Simulation summary

elementary step CH₂CHCH₂* → CH₂CH* + CH₂* on CoSi(100) with mixed Co/Si termination / harmonic transition-state theory on optB88-vdW//rev-vdW-DF2 (remark: the same calculation in rev-vdW-DF2 missed its lab check on barriers; the barrier may be too low, as DFT didn't follow the whole path) / log10 of the forward rate constant in s⁻¹ (200 °C): 1.2 / log10 of the forward rate constant in s⁻¹ (300 °C): 3.3 / log10 of the forward rate constant in s⁻¹ (400 °C): 4.8 / log10 of the backward rate constant in s⁻¹ (300 °C, per site at unit coverages): 6.2